DFT results

1. tetragonal NbTiO4 (I-4m2), (100) slab, 5.9 Å film: DFT (PBE) density of states within about 0.2 eV of the Fermi level 0.317 states/eV per atom, spin polarisation near the Fermi level 26.01 %, largest spin moment on one atom 0.168 μB
2. cubic Ga4CdMgO8 (F-43m): HSE06@PBE theoretical widest gap near the Fermi level 3.666 eV, theoretical gap between filled and empty levels 3.666 eV
3. SnSi3Ge4 (P3m1), Bi substituting for Ge (site 3 of 4), 1 in 16: SevenNet-l3i5 (machine-learned potential) substitution energy 0.82 eV
4. CoNiGeSi (P4mm): DFT-LDA lattice constant a 3.128 Å, lattice constant c 4.731 Å, density 7.832 g/cm³, mean distance to the nearest neighbour 2.330 Å, shortest distance between two atoms 2.308 Å
5. sinoite (disilicon dinitride oxide), (010) slab, 11.0 Å film: DFT (PBE) (remark: doubtful: it includes the strain energy of another functional's geometry) surface energy 2.03 J/m2
6. monoclinic WTeS (C2/m), 2D sheet, 2 layers: HSE06@PBE theoretical band gap 1.38 eV
7. trigonal Sn2TiZrS8 (P3m1): PET-OMat-S+D3(BJ) (machine-learned potential) energy of formation -1.02 eV/atom
8. trigonal Al2Co (P-3m1), (11-20) slab, 4.1 Å film: DFT (PBEsol) surface energy 1.76 J/m2
9. MgFeF4 (Cmmm): DFT-LDA net moment 0.67 μB/atom
10. monoclinic Ti3CN2 (C2/m): DFT (PBEsol) density of states within about 0.4 eV of the Fermi level 0.341 states/eV per atom
11. orthorhombic CoMgO2 (Pmn2_1), (100) slab, 4.9 Å film: DFT (PBE) (remark: not the ground state) largest spin moment on one atom 2.353 μB
12. monoclinic hafnium(IV) oxide: vdW-DF-cx theoretical band gap 4.04 eV; vs measured: band gap 5.8 eV (monoclinic)
13. monoclinic CdZnP2O7 (C2): DFT (PBE) (remark: doubtful: the cell and its end members may not have kept one structure) energy of mixing from Zn2P2O7 and Cd2P2O7 in the C2/m structure 4.351 meV/atom
14. NiMo, thin film exposing the (101) face, about 11 Å thick ({111} on the underlying cubic axes), with Ag for the outermost Ni: DFT-LDA density of states within about 0.2 eV of the Fermi level 1.116 states/eV per atom
15. InGaAl2O6 (Cm): MACE-MPA-0 (machine-learned potential) volume 11.2 Å³/atom
16. Lu2TaNbO8 (P2): DFT (PBE) density 8.242 g/cm³, mean distance to the nearest neighbour 1.976 Å, lattice constant b 5.727 Å, lattice constant c 5.250 Å, β of the conventional cell 93.83 °